First-principles data

Task: estimate the r2SCAN+rVV10 result for C21H13NOS2 [P-1].
Answer: Vzz at the O nucleus 16.0 ×10²¹ V/m², EFG asymmetry (O) 0.22, magnitude of CQ(O) 9.92 MHz, position of the highest-frequency peak in the oxygen NQR spectrum 2.95 MHz, Vzz at the N nucleus -6.91 ×10²¹ V/m² and EFG asymmetry (N) 0.45

Task: estimate the r²SCAN result for Zr2Au2InAl [Pm].
Answer: average Zr Bader charge 1.72 e, average Au Bader charge -2.43 e, average In Bader charge 0.08 e and average Al Bader charge 1.36 e